{"compound": "Ba2 H2 Te1", "space_group": "I4/mmm, no. 139", "method": "r²SCAN+rVV10", "density [g/cm³]": 5.08, "energy above competing phases [meV/atom]": -8, "cohesive energy [eV/atom]": 3.58}